{"compound": "Ba2Ac2FeCrTi2O12", "space_group": "I-42d", "method": "r2SCAN", "density [g/cm^3]": 7.42, "decomposition energy ΔEd (compound minus competing phases) [meV/atom]": 9, "crystal binding energy relative to isolated atoms [eV/atom]": 6.33}
{"compound": "Hf2TiNbC4", "space_group": "P2/m", "method": "r2SCAN", "heat of formation [eV/atom]": -1.0}
{"compound": "K4AgBiSe", "space_group": "Imma", "method": "r²SCAN+rVV10", "compression modulus [GPa]": 19}
{"compound": "AgCd4Al(BF4)4F10", "space_group": "P-1", "method": "r²SCAN+rVV10", "net magnetic moment μ [μB/atom]": 0.0}
{"compound": "Mg27Cd8SnTe36", "space_group": "Pm", "method": "HSEsol", "V/N [Å^3/atom]": 33}
{"compound": "Fe4Al3", "space_group": "I4/mmm", "method": "r2SCAN", "V/N [Å^3/atom]": 13}
{"compound": "Ca5Ga6O14", "space_group": "Cm", "method": "r2SCAN", "density [g/cm^3]": 4.13, "decomposition energy ΔEd (compound minus competing phases) [meV/atom]": 4, "crystal binding energy relative to isolated atoms [eV/atom]": 5.28}
{"compound": "RbGdHfO4", "space_group": "P-421m", "method": "r2SCAN", "compression modulus [GPa]": 89}